DFT results

molybdenum(IV) telluride [P6$_{3}$/mmc, No. 194] (wavelength: 1550) was studied in HSE06 with independent particles, at 1550 nm, where its refractive index n at 1550 nm from the HSE06 band structure (below the direct band gap) equals 4.07 and its optical birefringence at λ = 1550 nm calculated from HSE06 bands (provided ħω is below the direct bandgap) equals 0.514.